Calculated properties

Nb2NiSn intermetallic (P4/mmm) | r²SCAN | real permittivity ε′ at 633 nm -2.0 | imaginary part of the relative permittivity at 633 nm 17